First-principles data

r²SCAN+rVV10 with HSE06 band edges predicts that the tetragonal ZnGeAs2(110)/cubic Ge(110) heterojunction has a VBM of ZnGeAs2 relative to Ge of -0.467 eV and a CBM of ZnGeAs2 relative to Ge of -0.117 eV.
r²SCAN+rVV10 gives a rhombohedral RbNdSe2(10-14)/chalcopyrite AgInTe2(110) junction an ideal work of separation of 0.389 J/m², a shortest nearest-neighbour distance across the interface of 2.67 angstrom and a potential step due to the interface dipole of -0.919 eV.
r²SCAN+rVV10 with HSE06 band edges predicts that the cubic InP(111)B/antifluorite Li2O(111) heterojunction has a VBM of InP relative to Li2O of 2.63 eV and a CBM of InP relative to Li2O of -2.65 eV.
r²SCAN+rVV10 predicts that a cubic Ni3Ge(100)/tetragonal Sr3SiO5(100) junction has a shortest nearest-neighbour distance across the interface of 1.95 angstrom and a potential step due to the interface dipole of 2.93 eV.
r²SCAN+rVV10 gives a fcc Pt(111)/rhombohedral MgTiO3(0001) junction a shortest nearest-neighbour distance across the interface of 2.55 angstrom and a potential step due to the interface dipole of 2.02 eV.
r²SCAN+rVV10 predicts that Fm-3m LaN(100) on Fd-3m La2Sn2O7(100) has a shortest nearest-neighbour distance across the interface of 2.04 angstrom.
r²SCAN+rVV10 predicts that bilayer GaNH3F3 has a van der Waals gap (nucleus to nucleus) of 1.54 angstrom.
DFT-r2SCAN gives Fe3Al(311) surface (Fm-3m) a surface energy γ of 2.2 J/m².
r²SCAN+rVV10 gives a cubic LaS(100)/tetragonal InGaP2(100) [zincblende (110)] junction (remark: this method failed a lab check: work of separation) an ideal work of separation of 1.22 J/m².
DFT-r2SCAN predicts that TaGa (Cmmm) has an atomic volume of 16 Å3/atom.
DFT-r2SCAN gives the (001) surface of SrPt2Al2 (I4/mmm) a surface energy γ of 1.1 J/m².
r²SCAN+rVV10 with HSE06 band edges predicts that the cubic K2SiF6(111)/4H SiC(11-20) heterojunction has a VBM of K2SiF6 relative to SiC of -6.00 eV and a CBM of K2SiF6 relative to SiC of 1.06 eV.
r²SCAN+rVV10 gives Pm-3m YbIn(100) on Cmcm ZrSi2(010) an ideal work of separation of 3.41 J/m², a shortest nearest-neighbour distance across the interface of 3.00 angstrom and a work function of YbIn minus that of ZrSi2 of -2.38 eV.
derived from HSE06 and from an estimate of the branch point (r²SCAN) predicts that β-Ga2O3 has a shifted branch-point energy relative to the conduction band minimum of -0.48 eV.
r²SCAN+rVV10 gives a bcc V(100)/Pu2C3-type Y2C3(100) junction, fit 2 an ideal work of separation of 3.17 J/m², a shortest nearest-neighbour distance across the interface of 1.93 angstrom and a work function of V minus that of Y2C3 of 0.332 eV.
r²SCAN+rVV10 with HSE06 band edges predicts that the β-Mg2Si(110)/orthorhombic Ca3SiO(001) heterojunction has a VBM of Mg2Si relative to Ca3SiO of -1.01 eV and a CBM of Mg2Si relative to Ca3SiO of -1.03 eV.
r²SCAN+rVV10 with HSE06 band edges predicts that a fcc Rh(100)/perovskite CaSnO3(100) Schottky contact (remark: this method failed a lab check: a barrier's change between two metals on one substrate) has an n-type barrier height of 0.919 eV and a p-type barrier height of 3.29 eV.
r²SCAN+rVV10 predicts that a tetragonal Hf3Te2(001)/monoclinic NdNbO4(110) junction (remark: this method failed a lab check: work of separation) has an ideal work of separation of 0.404 J/m².
r²SCAN+rVV10 gives an orthorhombic GaO2H(100)/cubic BaSnO3(100) junction an ideal work of separation of 0.958 J/m², a shortest nearest-neighbour distance across the interface of 2.00 angstrom and a potential step due to the interface dipole of 0.925 eV.
HSE06 with r²SCAN's spin-orbit shift predicts that WSe2 on PtS2 has a theoretical band gap Eg of PtS2 of 2.62 eV and a theoretical band gap Eg of WSe2 of 1.72 eV.
r²SCAN+rVV10 with HSE06 band edges predicts that the zinc-blende BeTe(100)/tetragonal ZnP2(001) heterojunction has a VBM of BeTe relative to ZnP2 of 0.813 eV and a CBM of BeTe relative to ZnP2 of 1.07 eV.
r²SCAN+rVV10 with HSE06 band edges gives a β-Ta2N(10-10)/α-SeO2(100) Schottky contact (remark: this method failed a lab check: a barrier's change between two metals on one substrate) an n-type barrier height of 2.15 eV and a p-type barrier height of 2.87 eV.
r²SCAN+rVV10 predicts that a tetragonal Pb2ZrTiO6(110) [perovskite (100)]/mullite-type Bi2Al4O9(001) junction has an ideal work of separation of 0.985 J/m², a shortest nearest-neighbour distance across the interface of 2.16 angstrom and a potential step due to the interface dipole of 1.04 eV.
r²SCAN+rVV10 predicts that an orthorhombic Cu2GeTe3(101)/wurtzite-stannite Cu2MgSiSe4(110) junction has a shortest nearest-neighbour distance across the interface of 2.38 angstrom and a potential step due to the interface dipole of 0.256 eV.